[r2SCAN] rearranged form of amorphous Al2O3 with F, recoil ejection of O from the surface, kick along the outward normal to the O atom, which has 2 O-Al bonds to the surface and lies 2.28 Å below the highest atom, 1.11 nm² cell at 0 K (remark: a learned potential made the glass): mean length of its O-Al bonds to the surface (before the kick) = 1.71 Å, Bader charge of the kicked O (before the kick) = -1.61 e, mean Bader charge of the Al bonded to it (before the kick) = 2.49 e